Computed values

| crystal | symmetry | functional | remark | net magnetic moment μ [μB/atom] |
|---|---|---|---|---|
| dysprosium diselenide | P4/nmm | r2SCAN+rVV10 | 4f moments left out | 0.00 |
| GaAlSe3 | Cc | r2SCAN | - | 0.00 |
| Sr2Au3Si | Cm | r2SCAN | - | 0.00 |
| MnPd12Cu6 | R-3 | r2SCAN | - | 0.00 |
| Ca3PdP2 | Pnma | r2SCAN | - | 0.00 |
| Sc5SiTe5 | C2/m | r2SCAN+rVV10 | - | 0.00 |
| Bi3Te2S2 | R-3m | r2SCAN+rVV10 | - | 0.00 |
| Be8Cd8Si16As31P | P1 | r2SCANh | - | 0.00 |
| ZrSn | Fm-3m | r2SCAN | - | 0.00 |
| Ta2Al3 | C2/m | r2SCAN | - | 0.00 |
| NiTh4S3 | I4/mmm | r2SCAN+rVV10 | - | 0.00 |
| K2NaFeO3 | Cmme | r2SCAN | - | 0.00 |
| V8C7 | P4_332 | PBEsol | - | 0.00 |
| Li3ScI6 | C2 | r2SCAN+rVV10 | - | 0.00 |
| Cu19Sn16 | P1 | r2SCAN | - | 0.00 |
| Cd2TeSe | R3m | r2SCAN+rVV10 | - | 0.00 |
| CaMnFeGe2 | I-4m2 | r2SCAN | - | 0.00 |
| Sr3Mg2O5 | Immm | r2SCAN | - | 0.00 |
| terbium bromide | P6_3/mmc | r2SCAN+rVV10 | 4f moments left out | 0.00 |
| Y6WO12 | R-3 | HSE06 | - | 0.00 |
| CuAu-ordered Ga2AsP | - | HSE06 | - | 0.00 |
| Ba2CuScO4 | P4/mmm | r2SCAN | - | 0.00 |
| Sc2VC2 | C2/c | r2SCAN | - | 0.00 |
| MnBe2Si | R3m | r2SCAN | - | 0.00 |